{"formula": "BCr2Ge", "sg": "P63/mmc", "case": "(0001) facet", "xc": "DFT (r2SCAN)", "surface energy γ [J m⁻²]": 2.0}
{"formula": "1T-molybdenum(IV) sulfide", "case": "(10-12) facet", "xc": "r²SCAN+rVV10", "remark": "perhaps lowered by a distortion", "surface energy γ [J m⁻²]": 0.3}
{"formula": "Cu2IrRe2RhS8", "sg": "I-4", "case": "(100) facet", "xc": "DFT (r2SCAN)", "surface energy γ [J m⁻²]": 0.9}
{"formula": "K8Te18Ti9", "sg": "Cm", "case": "(001) facet", "xc": "r²SCAN+rVV10", "surface energy γ [J m⁻²]": 0.3}
{"formula": "1T-niobium(IV) telluride", "case": "(0001) facet", "xc": "r²SCAN+rVV10", "surface energy γ [J m⁻²]": 0.2}
{"formula": "MgO6Ru2", "sg": "P42/mnm", "case": "(101) facet", "xc": "DFT (r2SCAN)", "surface energy γ [J m⁻²]": 1.3}
{"formula": "Pa2Si2Zn", "sg": "P4/mbm", "case": "(310) facet", "xc": "DFT (r2SCAN)", "surface energy γ [J m⁻²]": 1.4}
{"formula": "L21 Fe2GaTi", "case": "(111) facet", "xc": "DFT (r2SCAN)", "surface energy γ [J m⁻²]": 1.9}
{"formula": "Fe3GaIn2O9", "sg": "P63/mcm", "case": "(0001) facet", "xc": "r²SCAN+U", "surface energy γ [J m⁻²]": 1.3}
{"formula": "calcium acetylide (CaC2)", "sg": "P2", "case": "(011) facet", "xc": "DFT (r2SCAN)", "surface energy γ [J m⁻²]": 0.7}
{"formula": "AgAsMn4Te3", "sg": "Pmm2", "case": "(103) facet", "xc": "r²SCAN+rVV10", "remark": "may be polar", "surface energy γ [J m⁻²]": 0.5}
{"formula": "COTeTh2", "sg": "I-4m2", "case": "(001) facet", "xc": "r²SCAN+rVV10", "surface energy γ [J m⁻²]": 0.9}